DFT results

amorphous oxide of In and Zn in the atomic ratio 2:1, In atom (with a share of the trapped electrons; neighbours O at 2.08, 2.18, 2.24 and 2.50 Å; nearest metal In at 2.88 Å; 1.33 Å from the defect) at an O vacancy (charge 0; the missing O was bonded to 3 In; nearest metals In at 1.3 Å, In at 1.7 Å, In at 3.4 Å, Zn at 3.5 Å and In at 3.5 Å)
functional: HSE06 on r2SCAN geometries
remark: such values missed their lab check, which had only other elements; a learned potential made the glass; the structure isn't a minimum in HSE06; it may ionize in a larger cell; includes a lasting rearrangement of the glass
quadrupole coupling C_Q of ¹¹⁵In: -273 MHz
field-gradient asymmetry η: 0.33